PBE0-D3(BJ)//ωB97X-D3(BJ) run on the reactant complex of the gas-phase ligand exchange HfH2(CH3O)2 + AlH3 → HfH3(CH3O) + AlH2(CH3O), singlet (remark: not checked against measurements) finished: relative enthalpy at 298 K (vs. separated reactants) = -158.4 kJ/mol
ωB97M-V//ωB97X-D3(BJ) run on product complex of the gas-phase protolysis Sc(MeCp)3 + CH3OH → Sc(CH3O)(MeCp)2 + MeCpH, singlet; MeCpH: 1-methylcyclopentadiene (remark: not checked against measurements) finished: relative enthalpy at 298 K (vs. separated reactants) = -94.8 kJ/mol